Calculated properties

compound, system, functional, result
pristine monoclinic ZrO2(-111), "surface Zr atom (bonded to 6 O, and to O of the adsorbate; 1.4 Å below the adsorbate-free surface's top heavy atom; one of 3 alike) beside intact adsorbed Mo(CO)6, coverage 0.75 per nm²", r2SCAN on r2SCAN+rVV10 geometries, Bader atomic charge q(Zr) in the electronic ground state 2.65 e; full span of initial-state Zr 3d5/2 XPS shifts within the set of like atoms (highest − lowest) 0.11 eV
low quartz (SiO2), "complex formed by a zirconium atom occupying a silicon lattice site and a sodium interstitial defect, charge +1, atom: Zr with 4 O at 1.92 to 1.98 Å, part of the defect", r2SCAN, ground-state q_Bader(Zr) 2.65 e